CsCl-type CaSe | MS-B86bl | conduction-band effective mass: 0.47 m_0
Ag2InSbSe4 (space group #40) | HSE | calculated bandgap: 1.74 eV
AlOCl, sheet | HSEsol | CBM depth below vacuum: 1.45 eV
Fr3NaBrCl3 (space group Amm2) | GGA-PBEsol | E_f: -1.80 eV per atom
Ti6CrSb2 (space group #38), ε_[001] = -2%, uniaxial | MACE-MPA-0 (machine-learned potential) (remark: doubtful: it relaxed to a cell whose proportions differ from the given one's by over 8%) | ΔE vs. the undeformed cell: 2.373 meV per atom | uniaxial stress (+ tensile, − compressive): -2.217 GPa
CrTe2 (space group #12), ++− spin pattern | GGA-PBEsol | density of states N(E) averaged over approximately E_F ± 0.4 eV: 0.591 states/eV per atom | spin polarisation in the vicinity of the Fermi level: 16.59 % | maximum spin magnetic moment on a single atom: 2.618 Bohr magnetons
La2NiPtGa4Al8 (space group I4/mmm) | PET-OMat-S (machine-learned potential) | stiffness matrix element C44: 54.57 GPa | isotropic Poisson ratio (VRH): 0.261 | longitudinal sound speed in the polycrystalline material: 5.121 km s⁻¹ | v_t (polycrystal): 2.911 km s⁻¹ | Debye characteristic temperature from elastic data: 362.0 K
PbZn2SnS4 (space group Pmmm) | r²SCAN | a: 3.899 Å | b-axis lattice constant: 5.507 Å | cell length c: 7.837 Å | theoretical density: 5.772 g cm⁻³ | mean NN distance: 2.737 Å
KAg2AsCl6 (space group #148) | r²SCAN | calculated bandgap: 3.30 eV
Os9O10 (space group #2) | GGA-PBEsol | B_0: 237 GPa
CuAg5As2S8 (space group C2), at 1.5 GPa | SevenNet-0 (machine-learned potential) | average volume per atom: 21.8 Å³/atom
ZnTiGeO5 (space group C2/c) | GGA-PBEsol (remark: doubtful) | conduction-band effective mass: 0.89 m_0